bare Al(111) slab, Cl atom (in Cl4Ta; bonded to Ta, and to Al of the surface; one of 2 alike) of the adsorbed product of the step TaCl5 → TaCl4* + Cl*, coverage 0.91 × 10¹⁴ cm⁻² / PBEsol ΔSCF on r2SCAN+rVV10 geometries (remark: not checked against measurements; the product may have lower forms) / ΔEB(Cl 2p3/2) + Φ(adsorbate-free surface), relative to the average over 5 Cl bonded to Ta in gaseous TaCl5: -2.71 eV
p(2×2) asymmetric-dimer phase of clean Si0.5Ge0.5(100), Cl atom (bonded to Ge of the surface) of reacted ClF3 (split into Cl (on Ge) and 3 × F (on Si)), coverage 0.82 × 10¹⁴ cm⁻² / r2SCAN ΔSCF on r2SCAN+rVV10 geometries (remark: not checked against measurements; one random arrangement of the alloy; other products may be lower) / chlorine 2p3/2 core-electron binding energy shift (ΔCEBE) from Cl bonded to 3 F in gaseous ClF3: -9.55 eV / initial-state Cl 2p3/2 chemical shift referenced to Cl bonded to 3 F atoms in the free ClF3 molecule: -6.60 eV / screening contribution to the Cl 2p3/2 binding energy shift with respect to Cl bound to 3 F atoms in gaseous ClF3: -2.95 eV
bare (-111) surface of monoclinic HfO2, Cl atom (bonded to Mo; 2.4 Å above the adsorbate-free surface's top heavy atom) of intact adsorbed MoOCl4, coverage 0.76 × 10¹⁴ cm⁻² / r2SCAN ΔSCF on r2SCAN+rVV10 geometries (remark: not checked against measurements) / Cl 2p3/2 BE shift (reference: Cl attached to Mo in MoOCl4 vapor): -1.50 eV / Cl 2p3/2 CLS in the initial-state approximation, relative to Cl bonded to Mo in isolated MoOCl4 molecules: -0.46 eV / final-state term of ΔBE(Cl 2p3/2) vs. gas-phase MoOCl4 (reference Cl bonded to Mo): -1.04 eV
bare a-InGaZnO4 surface, Cl atom (bonded to Ta, and to Zn of the surface) of intact adsorbed TaCl5, coverage 0.86 × 10¹⁴ cm⁻² / r2SCAN ΔSCF on r2SCAN+rVV10 geometries (remark: not checked against measurements; one small patch, and a learned potential made the glass; partly dissociated, with a bond stretched by over 18%; a bond of the surface opens) / Cl 2p3/2 CLS relative to gas-phase TaCl5 (Cl bonded to Ta, averaged over 5 atoms): -0.94 eV / initial-state contribution to the Cl 2p3/2 XPS shift relative to Cl bonded to Ta in the isolated TaCl5 molecule, averaged over 5 such atoms: 0.08 eV / screening-induced part of the Cl 2p3/2 core-level shift relative to the average of 5 Cl atoms bonded to Ta in free TaCl5 molecules: -1.02 eV
fluorinated wurtzite ZnO(10-10) with 11.9 F per nm², Cl atom (bonded to Mo) of intact adsorbed MoO2Cl2, coverage 0.75 × 10¹⁴ cm⁻² / r2SCAN ΔSCF on r2SCAN+rVV10 geometries (remark: not checked against measurements; the surface is metastable, as it has a lower form; partly dissociated, with a bond stretched by over 18%; at best metastable, as a reacted form is lower; a bond of the surface opens) / Cl 2p3/2 BE shift (reference: Cl attached to Mo in MoO2Cl2 vapor): -1.46 eV / Cl 2p3/2 CLS in the initial-state approximation, relative to Cl bonded to Mo in isolated MoO2Cl2 molecules: -0.02 eV / final-state term of ΔBE(Cl 2p3/2) vs. gas-phase MoO2Cl2 (reference Cl bonded to Mo): -1.44 eV
bare Ta(110), Cl atom (bonded to 3 Ta of the surface) of reacted SiMe3Cl (split into C3H9Si (on Ta) and Cl (on Ta)), coverage 0.81 per nm² / RPBE ΔSCF on r2SCAN+rVV10 geometries (remark: not checked against measurements; other products may be lower) / core-level Cl 2p3/2 binding-energy shift (relative to Cl bonded to Si in gaseous SiMe3Cl, after adding the adsorbate-free surface's work function): -0.79 eV
amorphous SiO2 bearing 4.1 silicon-bound CH3 groups per square nanometer, Cl atom (bonded to Ta; Cl-Ta 2.25 Å) of intact adsorbed TaCl5, coverage 0.69 × 10¹⁴ cm⁻² / PBEsol ΔSCF on r2SCAN+rVV10 geometries (remark: not checked against measurements; one small patch, and a learned potential made the glass) / Cl 2p3/2 CLS relative to gas-phase TaCl5 (Cl bonded to Ta, averaged over 5 atoms): -1.14 eV
bare (110) face of In0.5Ga0.5As, Cl atom (bonded to In of the surface) of reacted Cl2 (split into Cl (on In) and Cl (on As)), coverage 0.69 × 10¹⁴ cm⁻² / r2SCAN ΔSCF on r2SCAN+rVV10 geometries (remark: not checked against measurements; the alloy is an ordered stand-in; other products may be lower) / Cl 2p3/2 binding energy shift relative to Cl bonded to Cl in gas-phase Cl2: -5.44 eV / Cl 2p3/2 BE shift due to initial-state effects (reference: Cl attached to one Cl in an isolated Cl2 molecule): -2.79 eV / final-state term of the Cl 2p3/2 CLS (ref. Cl bound to Cl in gas-phase Cl2): -2.65 eV
hydroxylated monoclinic ZrO2(-111), with 4.5 bridging OH per nm², Cl atom (in Cl4Ta; bonded to Ta; accepting an H bond from O) of the adsorbed product of the step O-H* + TaCl5 → O-TaCl4* + HCl, coverage 0.75 per nm² / HSE06 ΔSCF on r2SCAN+rVV10 geometries (remark: not checked against measurements; the product may have lower forms) / Cl 2p3/2 CLS relative to gas-phase TaCl5 (Cl bonded to Ta, averaged over 5 atoms): -2.41 eV
(10-10)-oriented β-Si3N4 with surface concentrations of 4.5 × 10¹⁴ NH2/cm² and 4.5 × 10¹⁴ NH/cm², Cl atom (bonded to Al; accepting an H bond from N; one of 3 alike) of intact adsorbed AlCl3, coverage 0.76 × 10¹⁴ cm⁻² / PBEsol ΔSCF on r2SCAN+rVV10 geometries (remark: not checked against measurements) / Cl 2p3/2 BE shift (reference: Cl attached to Al in AlCl3 vapor): -3.94 eV
GaN(10-10), with one F on each top Ga and one H on each top N, Cl atom (in Cl4Hf; bonded to Hf, and to Ga of the surface; accepting an H bond from N) of reacted HfCl4 (turned into Cl4FHf (with F from the slab, on F and Ga)), coverage 1.01 × 10¹⁴ cm⁻² / PBEsol ΔSCF on r2SCAN+rVV10 geometries (remark: not checked against measurements; other products may be lower) / Cl 2p3/2 BE shift (reference: Cl attached to Hf in HfCl4 vapor): -0.85 eV
AlN(0001), with three F for every four top Al atoms, Cl atom (bonded to B, and to Al of the surface; one of 2 alike) of intact adsorbed BCl3, coverage 1.00 per nm² / PBEsol ΔSCF on r2SCAN+rVV10 geometries (remark: not checked against measurements; the slab has an unscreened polarization field; a bond of the surface opens) / Cl 2p3/2 BE shift (reference: Cl attached to B in BCl3 vapor): -0.32 eV
bare Mo(110) slab, Cl atom (in Cl3Ta; bonded to Ta, and to 2 Mo of the surface) of reacted TaCl5 (split into Cl3Ta (on Mo) and 2 × Cl (on Mo)), coverage 0.89 × 10¹⁴ cm⁻² / r2SCAN ΔSCF on r2SCAN+rVV10 geometries (remark: not checked against measurements; other products may be lower) / ΔEB(Cl 2p3/2) + Φ(adsorbate-free surface), relative to the average over 5 Cl bonded to Ta in gaseous TaCl5: -1.83 eV / initial-state part of the Cl 2p3/2 shift (relative to Cl bonded to Ta in gaseous TaCl5, a mean over 5 such atoms, after adding the adsorbate-free surface's work function): 0.77 eV / final-state (screening) part of the Cl 2p3/2 shift (relative to Cl bonded to Ta in gaseous TaCl5, a mean over 5 such atoms, after adding the adsorbate-free surface's work function): -2.60 eV
structurally distorted (100)-oriented cubic TaN with a bare surface, Cl atom (in Cl4MoO; bonded to Mo) of reacted MoOCl4 (split into Cl4Mo (on N and Ta) and O (on Ta)), coverage 0.65 × 10¹⁴ cm⁻² / r2SCAN ΔSCF on r2SCAN+rVV10 geometries (remark: not checked against measurements; the thin slab distorts; the surface is metastable, as it has a lower form; the slab is probably too thin, so it may be 0.4 eV off; other products may be lower) / Cl 2p3/2 BE shift (after adding the work function of the surface without adsorbates, reference: Cl attached to Mo in MoOCl4 vapor): -5.26 eV / Cl 2p3/2 BE shift, initial-state part (adsorbate-free surface WF added, reference: Cl bonded to Mo in gas-phase MoOCl4): -3.69 eV / Cl 2p3/2 BE shift due to final-state effects, referenced to Cl bound to Mo in MoOCl4 vapor (WF of the adsorbate-free surface added to the BE): -1.57 eV
bare Ni(111), Cl atom (bonded to 3 Ni of the surface) of reacted MoO2Cl2 (split into ClMoO2 (on Ni) and Cl (on Ni)), coverage 1.20 per nm² / r2SCAN ΔSCF on r2SCAN+rVV10 geometries (remark: not checked against measurements; other products may be lower) / Cl 2p3/2 BE shift (after adding the work function of the surface without adsorbates, reference: Cl attached to Mo in MoO2Cl2 vapor): -3.00 eV / Cl 2p3/2 BE shift, initial-state part (adsorbate-free surface WF added, reference: Cl bonded to Mo in gas-phase MoO2Cl2): -0.08 eV / Cl 2p3/2 BE shift due to final-state effects, referenced to Cl bound to Mo in MoO2Cl2 vapor (WF of the adsorbate-free surface added to the BE): -2.92 eV
Ir(111) with one fcc-bound O atom per four top-layer Ir atoms (2×2 periodicity), Cl atom (bonded to Nb; Cl-Nb 2.28 Å; one of 2 alike) of intact adsorbed NbCl5, coverage 0.98 × 10¹⁴ cm⁻² / RPBE ΔSCF on r2SCAN+rVV10 geometries (remark: not checked against measurements; partly dissociated, with a bond stretched by over 18%; at best metastable, as a reacted form is lower; a bond of the surface opens) / ΔEB(Cl 2p3/2) + Φ(adsorbate-free surface), relative to the average over 5 Cl bonded to Nb in gaseous NbCl5: -2.25 eV
clean Si(100)-p(2×2) surface with asymmetric dimers, Cl atom (bonded to Si of the surface; one of 2 alike) of reacted WCl5 (split into Cl3W (on Si) and 2 × Cl (on Si)), coverage 0.85 × 10¹⁴ cm⁻² / PBEsol ΔSCF on r2SCAN+rVV10 geometries (remark: not checked against measurements; other products may be lower) / Cl 2p3/2 BE shift (reference: Cl attached to H in HCl vapor): -3.41 eV
fluorinated α-Al2O3(1-102) slab with 8.2 terminal plus 8.2 bridging F/nm², Cl atom (bonded to Al of the surface) of reacted HfCl4 (split into Cl3Hf (on F) and Cl (on Al)), coverage 0.82 × 10¹⁴ cm⁻² / r2SCAN ΔSCF on r2SCAN+rVV10 geometries (remark: not checked against measurements; the surface is metastable, as it has a lower form; other products may be lower) / Cl 2p3/2 BE shift (reference: Cl attached to Hf in HfCl4 vapor): 1.72 eV / Cl 2p3/2 CLS in the initial-state approximation, relative to Cl bonded to Hf in isolated HfCl4 molecules: 1.92 eV / final-state term of ΔBE(Cl 2p3/2) vs. gas-phase HfCl4 (reference Cl bonded to Hf): -0.20 eV
bare Au(111) slab, Cl atom (bonded to 3 Au of the surface) of the adsorbed product of the step TiCl4 → TiCl3* + Cl*, coverage 0.86 × 10¹⁴ cm⁻² / PBEsol ΔSCF on r2SCAN+rVV10 geometries (remark: not checked against measurements; the real surface's full reconstruction is left out; the product may have lower forms) / Cl 2p3/2 BE shift (after adding the work function of the surface without adsorbates, reference: Cl attached to Ti in TiCl4 vapor): -3.19 eV
bare NiAl(110), Cl atom (bonded to Nb, and to Al of the surface; one of 4 alike) of intact adsorbed NbCl5, coverage 1.08 per nm² / PBEsol ΔSCF on r2SCAN+rVV10 geometries (remark: not checked against measurements) / ΔEB(Cl 2p3/2) + Φ(adsorbate-free surface), relative to the average over 5 Cl bonded to Nb in gaseous NbCl5: -2.40 eV
(2×2)-O/Ru(0001) (0.25 ML, hcp hollow), Cl atom (in CH3ClSi; bonded to Si, and to Ru of the surface) of reacted SiMeCl3 (split into CH3ClSi (on O and Ru) and 2 × Cl (on Ru)), coverage 0.99 × 10¹⁴ cm⁻² / RPBE ΔSCF on r2SCAN+rVV10 geometries (remark: not checked against measurements; other products may be lower) / core-level Cl 2p3/2 binding-energy shift (relative to Cl bonded to Si in gaseous SiMeCl3, after adding the adsorbate-free surface's work function): -2.37 eV